compound; symmetry; system; theory; surface energy [J/m²]
(100) Mo3 V3 W2 surface; #71; d_slab = 6.1 Å; DFT-PBEsol; 3.6
Zr5TiZn6; Cmmm; (010) surface, 20.7 Å film; DFT-r2SCAN; 1.8